Calculated properties

Q: What does DFT-r2SCAN give for Ti₃Ga (I4/mmm)?
A: The density of electronic states g(E) within roughly 0.2 eV on either side of the Fermi level is 0.803 states/eV per atom and the avg. Fermi velocity vF is 2.724 10⁵ m/s.

Q: What does DFT-PBE give for η-Cu₂In?
A: The density of electronic states g(E) within roughly 0.2 eV on either side of the Fermi level is 0.199 states/eV per atom.

Q: What does DFT-PBEsol give for IrCo₂Ag (P4/mmm)?
A: The density of electronic states g(E) within roughly 0.2 eV on either side of the Fermi level is 1.183 states/eV per atom, the avg. Fermi velocity vF is 3.222 10⁵ m/s, the spin polarisation in the vicinity of the Fermi level is -53.15 % and the largest local spin magnetic moment μ_spin is 1.827 μ_B.

Q: What does DFT-PBE give for Pt₄GeSi₃ (Pm) (+1.6% uniaxial deformation along [010], cell otherwise fixed)?
A: The density of electronic states g(E) within roughly 0.2 eV on either side of the Fermi level is 0.251 states/eV per atom, the E(ε) − E(0) is 2.671 meV atom⁻¹ and the axial stress under uniaxial loading (tensile positive) is 3.427 GPa.

Task: estimate the DFT-PBEsol result for Na₂Mg₂CTe (Pmm2) (remark: doubtful).
Answer: density of electronic states g(E) within roughly 0.2 eV on either side of the Fermi level 0.052 states/eV per atom

Task: estimate the DFT (LDA) result for VMo₃P₄ (Pmm2) (+1% uniaxial deformation along [001]).
Answer: density of electronic states g(E) within roughly 0.2 eV on either side of the Fermi level 0.563 states/eV per atom

Task: estimate the DFT (LDA) result for TaNb3Si3Ge (Pm) (+2.4% uniaxial strain along [001]).
Answer: density of electronic states g(E) within roughly 0.2 eV on either side of the Fermi level 0.447 states/eV per atom

Task: estimate the DFT-PBEsol result for MoRu₂Ir₂Al₄ (P3m1) (+3% uniaxial deformation along [0001], cell otherwise fixed).
Answer: density of electronic states g(E) within roughly 0.2 eV on either side of the Fermi level 0.720 states/eV per atom, E(ε) − E(0) 9.391 meV atom⁻¹ and axial stress under uniaxial loading (tensile positive) 6.234 GPa